Computed values

| crystal | case | theory | remark | log10 k<sub>f</sub>(200 °C) in s⁻¹ | log10 k<sub>f</sub>(300 °C) in s⁻¹ | log10 k<sub>f</sub>(400 °C) in s⁻¹ |
|---|---|---|---|---|---|---|
| reaction Ni(Me-amd)2* → Ni(CH3NC(CH3)NCH2)(Me-amd)* + H* on Al/Ni-terminated NiAl(110) precovered with 7.3 CH3 per nm² | 1.64 nm² cell, Me-amd: N,N'-dimethylacetamidinate | harmonic transition-state theory on rev-vdW-DF2 | this method missed its lab check on clean surfaces' barriers; the surface itself rearranges; a bond is so stretched that an adsorbate may be little more than its pieces; the layer rearranges into a higher form than its reference, and a lower one may exist; the barrier may be far too high, as the path may not begin at the reactant's lowest pose; may be too fast, as any rise to the separated fragments isn't counted | -2.7 | 0.0 | 1.8 |